Al7P4Sb3 (space group R3m) was studied in rev-vdW-DF2 (remark: doubtful: the gap is so narrow that the bands may be inverted), where its hole effective mass (harmonic mean over directions) equals 0.324 mₑ.
Cd2ZnO3 (space group Cmc21) was studied in mTASK, where its hole effective mass (harmonic mean over directions) equals 0.552 mₑ.
ordered Sr0.5Ca0.5ZnCl4 (space group I-4) was studied in r²SCAN+D3(BJ)-ATM, where its hole effective mass (harmonic mean over directions) equals 1.632 mₑ and its excess enthalpy over a mechanical mixture of I41/a SrZnCl4 and I41/a CaZnCl4 equals 3.013 meV/atom.
Within TASK, Rb2KTeF (space group P4/mmm) is found to have a hole effective mass (harmonic mean over directions) of 0.882 mₑ.